Simulation summary

* triclinic Os$_2$NBr$_8$ (P-1): r2SCAN+rVV10 shifted to the HSE06 gap calculated absorption onset energy minus bandgap 0.05 eV, direct absorption edge (α = 10 μm⁻¹) 0.86 eV, direct optical absorption coefficient α at λ = 589 nm 28 per μm, theoretical maximum power conversion efficiency of a 0.5 μm thick solar cell from direct absorption 23.4 %
* monoclinic RuGaCa$_2$O$_6$ (P2$_1$/c): r2SCAN shifted to the HSE06 gap calculated absorption onset energy minus bandgap 0.37 eV, direct absorption edge (α = 10 μm⁻¹) 2.90 eV, direct optical absorption coefficient α at λ = 589 nm 0.00 per μm, theoretical maximum power conversion efficiency of a 0.5 μm thick solar cell from direct absorption 8.5 %
* Li3Sc3GeS8 (R-3m): r2SCAN shifted to the HSE06 gap calculated absorption onset energy minus bandgap 0.05 eV, direct absorption edge (α = 10 μm⁻¹) 2.96 eV, direct optical absorption coefficient α at λ = 589 nm 1.4 per μm, theoretical maximum power conversion efficiency of a 0.5 μm thick solar cell from direct absorption 25.0 %
* RbCaBi (P4/nmm): r2SCAN shifted to the HSE06 gap + spin-orbit coupling calculated absorption onset energy minus bandgap 0.15 eV, direct absorption edge (α = 10 μm⁻¹) 2.02 eV, direct optical absorption coefficient α at λ = 589 nm 12 per μm, theoretical maximum power conversion efficiency of a 0.5 μm thick solar cell from direct absorption 28.4 %
* monoclinic SnPb$_5$S$_6$ (C2/m): r2SCAN+rVV10 shifted to the HSE06 gap calculated absorption onset energy minus bandgap 0.10 eV, direct absorption edge (α = 10 μm⁻¹) 1.73 eV, direct optical absorption coefficient α at λ = 589 nm 21 per μm, theoretical maximum power conversion efficiency of a 0.5 μm thick solar cell from direct absorption 14.3 %
* monoclinic Sr$_2$SiTe$_2$S$_2$ (P2$_1$/m): r2SCAN+rVV10 shifted to the HSE06 gap calculated absorption onset energy minus bandgap 1.12 eV, direct absorption edge (α = 10 μm⁻¹) 3.03 eV, direct optical absorption coefficient α at λ = 589 nm 0.00 per μm, theoretical maximum power conversion efficiency of a 0.5 μm thick solar cell from direct absorption 5.5 %
* Cs2Pt (P63/mmc): r2SCAN shifted to the HSE06 gap calculated absorption onset energy minus bandgap 0.02 eV, direct absorption edge (α = 10 μm⁻¹) 2.62 eV, direct optical absorption coefficient α at λ = 589 nm 0.00 per μm, theoretical maximum power conversion efficiency of a 0.5 μm thick solar cell from direct absorption 10.8 %
* orthorhombic AgGdRaTe$_3$ (Cmcm): r2SCAN+rVV10 shifted to the HSE06 gap calculated absorption onset energy minus bandgap 0.37 eV, direct absorption edge (α = 10 μm⁻¹) 2.70 eV, direct optical absorption coefficient α at λ = 589 nm 2.1 per μm, theoretical maximum power conversion efficiency of a 0.5 μm thick solar cell from direct absorption 18.9 %
* monoclinic Mn$_5$LaSr$_4$O$_{13}$ (Pm): r2SCAN+U shifted to the HSE06 gap calculated absorption onset energy minus bandgap 0.17 eV, direct absorption edge (α = 10 μm⁻¹) 3.13 eV, direct optical absorption coefficient α at λ = 589 nm 0.00 per μm, theoretical maximum power conversion efficiency of a 0.5 μm thick solar cell from direct absorption 6.8 %
* monoclinic HgAg$_2$SiTeSe$_3$ (Cm): r2SCAN+rVV10 shifted to the HSE06 gap calculated absorption onset energy minus bandgap 0.17 eV, direct absorption edge (α = 10 μm⁻¹) 2.15 eV, direct optical absorption coefficient α at λ = 589 nm 9.5 per μm, theoretical maximum power conversion efficiency of a 0.5 μm thick solar cell from direct absorption 22.7 %
* monoclinic ordered SiTe$_{1.5}$S$_{0.5}$ (Cm): r2SCAN+rVV10 shifted to the HSE06 gap calculated absorption onset energy minus bandgap 0.69 eV, direct absorption edge (α = 10 μm⁻¹) 2.68 eV, direct optical absorption coefficient α at λ = 589 nm 1.2 per μm, theoretical maximum power conversion efficiency of a 0.5 μm thick solar cell from direct absorption 14.8 %
* monoclinic V$_3$SrCs$_2$F$_{12}$ (C2/m): r2SCAN+U shifted to the HSE06 gap calculated absorption onset energy minus bandgap 0.00 eV, direct absorption edge (α = 10 μm⁻¹) 1.07 eV, direct optical absorption coefficient α at λ = 589 nm 0.00 per μm, theoretical maximum power conversion efficiency of a 0.5 μm thick solar cell from direct absorption 13.6 %